Simulation summary

vdW-DF3-opt2 run on antifluorite K2Se (space group Fm-3m) finished: formation energy from the elements = -1.14 eV/atom; vs measured: formation enthalpy -372.6 kJ/mol
rev-vdW-DF2 run on L21 Cu2MnAl finished: formation energy from the elements = -0.11 eV/atom
RPA run on cubic Laves phase HoRh2, r²SCAN-relaxed geometry finished: formation energy from the elements = -0.75 eV/atom
SCAN run on ScAg2 (space group I4/mmm) finished: formation energy from the elements = -0.36 eV/atom
r²SCAN run on HgCr2S4 (space group Fd-3m) finished: formation energy from the elements = -0.86 eV/atom
r2SCAN0 run on Sr3Cr2O8 (space group R-3m) finished: formation energy from the elements = -2.55 eV/atom
HSE06, corrected for spin-orbit coupling run on trirutile cobalt antimonate finished: formation energy from the elements = -1.47 eV/atom
BLYP run on Ca2N (space group R-3m) finished: formation energy from the elements = -0.85 eV/atom